According to SCAN, WNb3O8 (space group Cmmm) (+0.75% isotropic strain within the (100) plane) has an electronic DOS in a window of about ±0.4 eV centered on the Fermi energy of 0.408 states/eV per atom.

At the PBE level, AlTa3C2 MAX phase (under uniaxial strain of +1% in the [0001] direction) shows a computed E_gap of 0.00 eV.